Computed values

An O atom (bonded to 2 Ga and 1 Zn; to 1 In, 2 Ga and 1 Zn without the defect; 2.53 Å from the defect) at interstitial H (charge -1; as a hydroxyl; nearest metals Zn at 2.4 Å, Ga at 2.5 Å, In at 2.5 Å, In at 2.8 Å and Ga at 3.2 Å) in amorphous InGaZnO4 of low density (5.53 g/cm³) was studied in LAK on r²SCAN geometries (remark: such values missed their lab check; a learned potential made the glass; metals trap two of the electrons, and in HSE06 such forms are almost never as stable as charge +1; includes a lasting rearrangement of the glass), where its NQCC C_Q for ¹⁷O equals 4.82 MHz.